Computed values

Mn2CoGe [F-43m] / HSE06 hybrid DFT / average DOS within approximately ±0.2 eV of the Fermi level 0.164 states/eV per atom / spin polarization around the Fermi energy 65.71 % / largest atomic spin magnetic moment 3.984 μ_B
HfVTi₂N₄ [Cmmm, no. 65] / rSCAN / average DOS within approximately ±0.2 eV of the Fermi level 0.449 states/eV per atom
MoNiGa [P-62m, no. 189], on the lattice of TaNiGa / r2SCAN meta-GGA / average DOS within approximately ±0.2 eV of the Fermi level 1.201 states/eV per atom
AuCu₂Ag [Pmmm, no. 47] / optB88-vdW (remark: doubtful: the average over energy may be far from the value at the Fermi level itself, and can even change the other way) / average DOS within approximately ±0.2 eV of the Fermi level 0.280 states/eV per atom
HfNb₂Mo₃ [Amm2, no. 38] / HSE12s / average DOS within approximately ±0.2 eV of the Fermi level 0.765 states/eV per atom
VPt [Pm-3m, no. 221] / OFR2 / average DOS within approximately ±0.2 eV of the Fermi level 1.555 states/eV per atom / largest atomic spin magnetic moment 1.842 μ_B
PtF₃ [R-3c, no. 167] / DFT-LDA / average DOS within approximately ±0.2 eV of the Fermi level 0.761 states/eV per atom
Zr2PdGe [P4/mmm] / DFT (PBEsol) / average DOS within approximately ±0.2 eV of the Fermi level 0.873 states/eV per atom / average vF 3.480 10⁵ m/s / directionally averaged bare plasma frequency 4.749 eV / unscreened plasma energy in the basal plane 5.196 eV / Drude plasma energy ħω_p along the c axis 3.696 eV / directionally averaged resistivity–mean free path product 9.694 10⁻¹⁶ Ω m²
Pt₂Cu₂AsPS₄ [Cm, no. 8] / r2SCAN meta-GGA / average DOS within approximately ±0.2 eV of the Fermi level 0.056 states/eV per atom
AgCuZnPbTe₄ [I-4, no. 82] / EV93 / average DOS within approximately ±0.2 eV of the Fermi level 0.305 states/eV per atom
TaZrV₂N₄ [Pmm2, no. 25] / optPBE-vdW / average DOS within approximately ±0.2 eV of the Fermi level 0.563 states/eV per atom
HfZrRu2Sb2 [P-4m2] / HSE06 hybrid DFT / average DOS within approximately ±0.2 eV of the Fermi level 1.009 states/eV per atom